{"formula": "vacuum-separated Hf0.5Zr0.5O2 (100) slab containing 6 cation layers and constructed from the monoclinic structure (space group P21/c)", "case": "layered Hf/Zr ordering, 2 adsorbed NH3 per face, 27 Å² surface cell", "xc": "r²SCAN+rVV10", "remark": "not checked against measurements", "avg. M–NH3 bond length (surface NH3, bound to 1 cation) [Å]": 2.35, "mean net Bader charge of NH3 attached to 1 cation at the surface [e]": 0.04, "mean d(M–O_2c) at the surface [Å]": 2.04, "mean net Bader charge of surface O coordinated to 2 metal atoms [e]": -1.29, "mean d(M–O_4c) at the surface [Å]": 2.23, "mean net Bader charge of surface O coordinated to 4 metal atoms [e]": -1.36}
{"formula": "H-Si(110) surface with each top Si atom singly terminated", "case": "etch step (*Si)(*SiH)2SiH + HF(g) + NH3(g) → (*Si)(*SiH)2SiF + H2(g) + NH3(g) (HF replacing H, with NH3 as the proton's relay), 1.25 nm² supercell", "xc": "r²SCAN+rVV10", "remark": "its k-points omit Γ, so the gap may be too wide", "E_LUMO − E_vac of the slab (after the step, any gaseous product desorbed) [eV]": -3.37}
{"formula": "non-polar orthorhombic (Pbcn) Hf0.5Zr0.5O2 with Sc on 6.25% of the cation sites and compensating vacancies on 1.56% of the O sites", "case": "clamped to the polar phase's (001) plane at -2% biaxial strain, in its own lowest orientation, one quasi-random Hf15Zr15Sc2O63 cell", "xc": "r2SCAN", "remark": "not checked against measurements", "energy above the polar Pca2_1 film [meV per formula unit]": 33.7}
{"formula": "a-InGaZnO4 model prepared by cooling at 270 K/ps", "case": "O atom (bonded to 2 In and 1 Zn; to 2 In and 2 Zn without the defect; 2.93 Å from the defect) at an O vacancy holding one H (charge -1; as H on metal; the missing O was bonded to 2 In and 1 Zn; nearest metals In at 1.9 Å, In at 2.0 Å, In at 2.6 Å, Ga at 3.2 Å and Ga at 3.3 Å)", "xc": "LAK on r²SCAN geometries", "remark": "such values missed their lab check; a learned potential made the glass; metals trap two of the electrons, and in HSE06 such forms are almost never as stable as charge +1; includes a lasting rearrangement of the glass", "C_Q(¹⁷O) [MHz]": 4.23}
{"formula": "OH adsorbed on amorphous SiO2 with 2.1 OSiMe3 and 2.1 OH per nm²", "case": "intact molecule, surface coverage 0.69 nm^-2", "xc": "ωB97M-V//r²SCAN+rVV10", "remark": "not checked against measurements; distant slab atoms move, so it may depend on the cell's size; one small patch, and a learned potential made the glass; the surface is metastable, as it has a lower form", "adsorption energy (negative if bound) [eV]": 0.17}
{"formula": "BH on the (110) surface of molybdenum", "xc": "rev-vdW-DF2", "total net Bader charge summed over the adsorbate atoms [e]": -0.70, "adsorbate-induced work function change, one adsorbate per 1.12 nm² [eV]": 0.05, "highest harmonic wavenumber of the adsorbate [cm⁻¹]": 2164}
{"formula": "wurtzite BeO", "sg": "P63mc", "case": "B on O's site, in the growth that favours it most, with chemical potentials relative to the elements of -0.16 eV for B and -5.95 eV for O", "xc": "r²SCAN with HSE06 band edges", "remark": "not checked against measurements", "formation energy at the VBM for charge state +2 [eV]": -1.34, "formation energy at the VBM for charge state 0 [eV]": 6.59, "formation energy at the VBM for charge state -1 [eV]": 12.14, "defect formation enthalpy with the Fermi energy at midgap [eV]": 6.59}
{"formula": "gaseous GeMe2Cl", "case": "name: chlorodimethylgermanium", "xc": "CCSD(T)//ωB97X-D3(BJ)", "remark": "not checked against measurements", "VIE [eV]": 8.02, "adiabatic ionization energy [eV]": 6.94, "EA_v [eV]": 1.27, "adiabatic electron affinity (EA_a) [eV]": 2.06, "anion vertical detachment energy [eV]": 2.69}
{"formula": "SnS-type monolayer SnS", "case": "biaxial strain ε = -4%, relaxation started from a polar configuration", "xc": "HSE06 on r²SCAN+rVV10 geometries", "remark": "not checked against measurements", "valence band maximum relative to the vacuum above (at 0.74 of the way from Γ to X) [eV]": -4.824, "zone-center conduction-band minimum (CBM) measured from the upper-surface vacuum level [eV]": -2.958}
{"formula": "monoclinic (P21/c) ZrO2", "case": "stress-free", "xc": "r²SCAN+rVV10", "remark": "not checked against measurements", "VRH bulk modulus [GPa]": 170, "Hill-averaged shear modulus [GPa]": 93}
{"formula": "an isolated pair of neutral In and Hg atoms", "case": "lowest electronic state found, the interaction energy over the bare nuclei's repulsion", "xc": "scalar-relativistic r²SCAN", "remark": "not checked against measurements", "interatomic screening function at 1.5 Å separation": 0.00107, "interatomic screening function at 1.6 Å separation": 0.000742, "interatomic screening function at 1.8 Å separation": 0.000351, "interatomic screening function at 2 Å separation": 0.000156, "interatomic screening function at 2.2 Å separation": 6.02e-05, "interatomic screening function at 2.4 Å separation": 1.39e-05}
{"formula": "an isolated pair of neutral Be and Rb atoms", "case": "lowest electronic state found, head-on collision, by centre-of-mass energy", "xc": "scalar-relativistic LDA", "remark": "not checked against measurements", "distance of closest approach r_0 at E = 1000 eV [Å]": 0.3387, "distance of closest approach r_0 at E = 3000 eV [Å]": 0.1982}